With strained cells' levels (r2SCAN, without spin-orbit coupling), we obtain for Na2MgSi [F-43m] a deformation potential constant for holes of 1.4 eV. With DFT (r2SCAN), we obtain for BaPbLa2Ga2O8 [P-1] a bulk modulus B0 of 96 GPa. Calculations on Cs2WOF6 [Cc, monoclinic] (temperature: 300) with Boltzmann equation in the hybrid HSE06 yield a HSE06 mean relative line width of the phonon modes at 300 K from the Peierls-Boltzmann equation of 25.93 %. With HSE06, with r2SCAN's spin-orbit correction, we obtain for BiMgSeI3 [P3m1] (wavelength: 530, thickness: 500, diameter: 5, bias: 0, gap: HSE06, bands: semilocal) a calculated energy gap of the photodiode's absorbing layer of 1.21 eV.